First-principles data

Formula & System & Functional & Remark & ⁹³Nb quadrupole coupling constant e²Qq/h [MHz] \\
\hline
monoclinic HfO$_2$ & complex formed by a nitrogen-on-oxygen substitution and a niobium-on-hafnium substitution (NO–NbHf), charge -1, spin 1/2, on the O site with 4 Hf at a mean 2.20 Å, about C1 symmetry, nucleus: Nb with 6 O at 2.05 to 2.26 Å and 1 N at 2.12 Å, part of the defect and with the most spin & DD-PBE0 on HSE06 geometries & not checked against measurements & -125 \\